Simulation summary

Al2O3 on the Ga-terminated (001) face of GaSb, Ga atom (bonded to 1 H at 1.54 Å, 1 O at 1.86 Å and 2 Sb at 2.72 to 2.77 Å; 0.2 Å into the GaSb from the interface) in a stack by r2SCAN ΔSCF on HSE06 geometries (remark: atoms' shifts narrowly missed their lab check; one small model of the interface) -> Ga 2p BE shift (reference: mean peak position inside the GaSb) 0.06 eV
amorphous Ga-Zn oxide (Ga:Zn = 1:1), Ga atom (with a share of the trapped electrons; neighbours O at 1.91, 1.92 and 2.05 Å; nearest metal Zn at 2.42 Å; 4.29 Å from the defect) at interstitial H (charge -1; as a hydroxyl; nearest metals Zn at 2.4 Å, Zn at 2.5 Å, Ga at 2.6 Å, Ga at 2.7 Å and Zn at 2.7 Å) by HSE06 ΔSCF on r2SCAN geometries (remark: not checked against measurements; a learned potential made the glass; metals trap two of the electrons; includes a lasting rearrangement of the glass; without the cell's charged background, about 0.2 eV higher per unit of positive charge) -> Ga 2p XPS binding energy shift vs. the mean over Ga atoms in the defect-free film -0.63 eV